DFT results

Crystal	Space group	Functional	Formation enthalpy [eV per atom]
Fe9Co16Al7	Fm-3m	DFT (r2SCAN)	-0.37
Li₂NiAlO₄	Imma, No. 74	DFT (r2SCAN)	-2.16
BaHPO4·H2O	P1	r2SCAN+rVV10	-2.14
NiWMoO₇	R3, No. 146	r2SCAN+U	-1.86